Calculated properties

DFT-r2SCAN gives Mo2WCo3AlGe2 (Pm) a volume of 13.2 Å³/atom.
DFT-r2SCAN predicts that CaSiSeO6 (P312) has an electron effective mass of 0.67 m_e.
SevenNet-0 (machine-learned potential) gives Ag9Zn (P4/m) (remark: without LO-TO splitting) a highest zone-center phonon of 147 cm-1.
HSE06+D3(BJ) predicts that C4H4As8 (P21/c) has a calculated band gap of 0.76 eV.